PET-OMAD-S (machine-learned potential) run on Al3PSb2 (P3m1), +0.8% uniaxial strain along [0001] finished: energy relative to the unstrained cell = 0.504 meV/atom, uniaxial stress, positive in tension = 0.786 GPa
HSE12s run on orthorhombic Pd6In3Ti2Ga (Cmmm, No. 65) finished: calculated band gap = 0.00 eV
HSEsol run on tetragonal YScGa (P4/nmm, No. 129), on the lattice of YScSn finished: density of states within about 0.2 eV of the Fermi level = 0.783 states/eV per atom
SOGGA11 run on Cs2ScAlTe4 (C2), +3% biaxial strain in the (001) plane (remark: doubtful: it relaxed to a cell whose proportions differ from the given one's by over 8%) finished: volume = 60.2 Å³/atom